Calculations on gaseous MoCl⁻ (septet, anion of: molybdenum monochloride) with B2GP-PLYP-D3(BJ)//ωB97X-D3(BJ) (remark: the quintet is spin-contaminated, so the true gap may differ much; a ground state's spin is unsure) yield an electronic energy difference E(quintet) − E(septet) of 0.18 eV.

With PBE0-D3(BJ)//ωB97X-D3(BJ), we obtain for gaseous MnS⁻ (septet, anion of: manganese monosulfide) (remark: the quintet is spin-contaminated, so the true gap may differ much; a ground state's spin is unsure) an electronic energy difference E(quintet) − E(septet) of 0.28 eV.

With ωB97M-V//ωB97X-D3(BJ), we obtain for gaseous Mn(O2CH) (name: (formato)manganese) (remark: the quintet is spin-contaminated, so the true gap may differ much) an electronic energy difference E(quintet) − E(septet) of 0.35 eV.

Calculations on gaseous Mo(N2) (name: (dinitrogen)molybdenum) with ωB97M-V//ωB97X-D3(BJ) yield an electronic energy difference E(quintet) − E(septet) of 0.68 eV.